Formula	System	Functional	Remark	Shortest F-Al distance from the solute [Å]	Shortest F-N distance from the solute [Å]	Bader charge of the F solute [e]	Site volume of the F solute from Voronoi tessellation [Å^3]
interstitial F at the Al$_3$Sc(111)/N-terminated wurtzite AlN(000$\bar{1}$) coincidence interface	most stable site, solute coverage 1 atom per 1.16 nm², 4:13 coincidence cell, 13.9° rotation, AlN strained 3.2% and 3.2%	DFT-r2SCAN	an idealized interface, with no sites tried inside the AlN	2.05	2.58	-1.05	12.2